[linear response in LDA] YTc4Si2 [Cmmm]: largest Stoner factor = 0.45
[linear response in LDA] ScTe [P4/nmm]: largest Stoner factor = 0.46
[linear response in LDA] BaCa2 [Fd-3m]: largest Stoner factor = 0.56
[linear response in LDA] Li2Zr3N4 [R-3m]: largest Stoner factor = 0.34